| formula | space group | case | theory | remark | result | measured |
|---|---|---|---|---|---|---|
| Sr7Nb2O12 | R32 | - | r2SCAN | - | net spin moment 0.00 μB/atom | - |
| VCoB3 | Cmcm | (170) surface, no spin | PBEsol | - | workfunction 4.97 eV | - |
| wolframite-type MgMoO₄ | - | - | r2SCAN | - | stabilization energy due to electron self-trapping 0.29 eV; separation between the self-trapped electron level and the bottom of the conduction band 0.97 eV | - |
| RbW3Te3 | P63/m | - | r2SCAN+rVV10 | - | B0 35 GPa | - |
| wurtzite-kesterite Cu₂GeO₄Zn | - | (1 0 1) facet | r2SCAN | may be polar | γ_surf 0.72 J/m² | - |
| Cs₈Mo₃O₁₆Ta | P1̄, #2 | - | r2SCAN+U | the magnetic order is undecided | max. atomic moment 0.62 Bohr magnetons; magnetization 0.02 T; energy gain of the FM state over the most stable alternative spin configuration 0.0 meV per magnetic atom | - |
| AsBi | R32, #155 | without spin polarization | r2SCAN+rVV10 | - | volume per atom 30.4 Å³ per atom | - |
| K2BeSiS4 | P2/c | compare: mixture | PBEsol | - | PBEsol band gap 3.19 eV | - |
| ZnGaPS | Pmn21 | - | r2SCAN | - | B0 81 GPa | - |
| ZrIr2Zn | P4/mmm | - | HSEsol | - | ρ 14.90 g/cm3; E_compound − E_competing phases 22 meV/atom | - |
| CaN₂Ta | Pnma, #62 | - | r2SCAN | - | net spin moment 0.00 μB/atom | - |
| CdO₂Rb₂ | P2₁/c, #14 | - | HSE06 | - | theoretical band-gap energy 1.69 eV | - |
| Mg₃Nb₂O₈ | C2/m, #12 | - | r2SCAN | - | high-frequency relative permittivity 3.46; frequency of the lowest-lying optic mode at the zone centre 125 cm⁻¹; wavenumber of the highest vibrational mode at the Brillouin zone center with TO–LO splitting 881 cm⁻¹ | - |
| Ga₁₆NiO₄₀Sn₇ | Pmm2, #25 | (1 0 1) facet, without spin polarization | PBEsol | - | γ_surf 0.96 J/m² | - |
| O₇TiV₂ | C2/c, #15 | He interstitial defect | r2SCAN | - | binding energy for single-He insertion 0.00 eV; relaxation volume of one He interstitial 0.4 Å³; total magnetic moment of the cell with one extra He atom relative to the pristine cell 0.00 Bohr magnetons | - |
| BaPd₂Si₂ | P4/mmm, #123 | - | r2SCAN | - | B0 88 GPa | - |
| SnTeO4F2 | P2/c | (010) surface | r2SCAN+rVV10 | - | semi-local DFT electron affinity (EA) 7.57 eV; E_vac − E_VBM (semilocal DFT) 9.69 eV | - |
| O₆Pt₃Sr | C2/m, #12 | - | r2SCAN | - | volume per atom 15.5 Å³ per atom | - |
| Ca₄Ni₃O₂₈P₈V | P1, #1 | - | r2SCAN+U | - | ρ 3.59 g/cm3; E_compound − E_competing phases 9 meV/atom | - |
| AcB6 | P-6m2 | - | r2SCAN | the magnetic order is undecided | max. atomic moment 0.07 Bohr magnetons; magnetization 0.04 T; magnitude of the spin polarization at the Fermi level 2 % | - |
| Co₃SbTe₂ | Cmcm, #63 | - | r2SCAN | - | max. atomic moment 1.50 Bohr magnetons; magnetization 0.42 T; magnitude of the spin polarization at the Fermi level 5 %; energy gain of the FM state over the most stable alternative spin configuration 13 meV per magnetic atom | - |
| BiNb₆Te | Pm3̄, #200 | H interstitial defect | revTPSS | - | total magnetic moment of the cell with one extra H atom relative to the pristine cell 0.00 Bohr magnetons | - |
| CrNiP₂ | P6₃/mmc, #194 | - | r2SCAN | - | rigidity modulus 88 GPa; Young's modulus of elasticity 216 GPa | - |
| MgO₄Zn₃ | R3m, #160 | - | the RPA on the rivals' mixture (on r2SCAN's orbitals) | - | RPA energy relative to competing phases 40 meV/atom | - |
| CuO₃Pa | C2/m, #12 | - | r2SCAN | - | weighted surface energy of the Wulff shape 0.58 J/m²; fraction of the Wulff shape covered by the predominant {hkl} family 44 %; flatness of the Wulff polyhedron 1.57; elongation of the equilibrium morphology 1.1; degree of sphericity of the equilibrium crystal habit 0.88; formation energy E_f of 5 nm NPs -2.630 eV atom⁻¹ | - |
| MnPt₄ | Cmmm, #65 | - | r2SCAN | - | ρ 18.44 g/cm3; cohesive energy 5.61 eV atom⁻¹; total density of states (TDOS) at EF 0.715 per eV per atom | - |
| NdRu2Si | Cmcm | - | r2SCAN+rVV10 | - | volume per atom 18.4 Å³ per atom | - |
| Cd5(SH)S4Cl | Pmn21 | (010) surface | band alignment in G0W0 (on r2SCAN's bands) | - | IP (G0W0) 8.63 eV; electron affinity χ at the G_0W_0 level 5.99 eV | - |
| O₂Ti(B) | - | - | r2SCAN | - | rigidity modulus 67 GPa; Young's modulus of elasticity 182 GPa | TiO2 (P42/mnm): Young's modulus = 284.2 GPa (density 4250 kg/m3, read from graph); TiO2 (phase not stated): shear modulus = 111 GPa |
| Ti2InO | P63/mmc | - | r2SCAN+rVV10 | - | net spin moment 0.00 μB/atom | - |
| Ga₃Mn₂ | P4/m, #83 | - | r2SCAN | - | ρ 7.35 g/cm3; E_compound − E_competing phases 28 meV/atom; cohesive energy 3.17 eV atom⁻¹; total density of states (TDOS) at EF 0.30 per eV per atom | - |
| Ag₃O₄Zr | C2/m, #12 | - | r2SCAN | - | net spin moment 0.00 μB/atom | - |